DFT results

* hydroxylated α-cristobalite SiO₂(101) (single silanols, 4.9 OH/nm²), band of the O-H stretch of hydrogen-bonded OH bonded to Si (one mode per cell) at the reacting site after the step O-SiMe3* + WF6 → O-WF5* + SiMe3F (earlier: SiMe3(NMe2) binds at O-H and loses NMe2 as HNMe2), in-plane cell area of 1.6 nm²: PBEsol (remark: such values missed their lab check in r2SCAN+rVV10; the product may have lower forms) ω_harm 3576 cm⁻¹